Formula & Functional & ΔrH(298 K) [eV] \\
\hline
reaction Mo(PhMe)2(g) + 28 N2O(g) → Mo(s) + 14 CO2(g) + 8 H2(g) + 28 N2(g) & CCSD(T) with measured sublimation enthalpies & -84.43 \\